First-principles data

Compound & Functional & Remark & lg(k_des/s⁻¹) at T = 200 °C & lg(k_des/s⁻¹) at T = 300 °C & lg(k_des/s⁻¹) at T = 400 °C \\
\hline
AlH2I adsorbed on the Al-terminated NiAl(100) surface & detailed balance with unit sticking on optB88-vdW//rev-vdW-DF2 & the same calculation in rev-vdW-DF2 missed its lab check on binding energies & -11.8 & -6.7 & -3.2 \\
CH3Br adsorbed on Al-terminated D023-ZrAl3(110) & detailed balance with unit sticking on r2SCAN+rVV10//rev-vdW-DF2 & the same calculation in rev-vdW-DF2 missed its lab check on binding energies & 10.6 & 11.2 & 11.6 \\